Computed values

amorphous InGaZnO₄ capped with amorphous SiO₂ (model no. 2), added F atom (bonded to 2 Zn at 1.95 to 2.02 Å and 1 In at 2.36 Å; 1.0 Å into the amorphous InGaZnO4 from the interface) at an O vacancy with added 2 F (charge 0; 1.5 Å into the amorphous InGaZnO4 from the interface) in a stack
functional: DFT-HSE06
remark: one small model of the interface; includes a wider rearrangement of the stack
ground-state IAO charge of F: -0.70 e

SiO₂ on (001)-oriented Si₀.₇₅Ge₀.₂₅ strained to match the silicon lattice, added F atom (bonded to 1 Si at 1.58 Å; 5.8 Å into the amorphous SiO2 from the interface) at an O vacancy with added F (charge 0; spin moment 1 μB; 3.8 Å into the amorphous SiO2 from the interface) in a stack
functional: DFT-HSE06
remark: one small model of the interface; the alloy is an ordered stand-in
ground-state IAO charge of F: -0.54 e

SiO₂ on (001) silicon (model 3), added F atom (bonded to 1 Si at 1.61 Å; 0.1 Å into the Si from the interface) at a Si dangling bond (backed by three Si, a centre of the Pb family) with added F (charge 0; 0.5 Å into the Si from the interface) in a stack
functional: DFT-HSE06
remark: one small model of the interface
ground-state IAO charge of F: -0.54 e

SiO₂ on 4H-SiC(0001) and (000-1) (model 2), added F atom (bonded to 1 Si at 1.59 Å; 0.7 Å into the amorphous SiO2 from the interface at the Si face (0001) of 4H-SiC) at a Si dangling bond (backed by three C) with added F (charge 0; 0.1 Å into the 4H-SiC from the interface at the Si face (0001) of 4H-SiC) in a stack
functional: DFT-HSE06
remark: one small model of the interface
ground-state IAO charge of F: -0.52 e

amorphous Al2O3 on bixbyite In2O3(001), added F atom (bonded to 1 Al at 1.74 Å; 1.5 Å into the amorphous Al2O3 from the interface) at an O vacancy with added 2 F (charge 0; 0.8 Å into the amorphous Al2O3 from the interface) in a stack
functional: DFT-HSE06
remark: one small model of the interface; includes a wider rearrangement of the stack
ground-state IAO charge of F: -0.54 e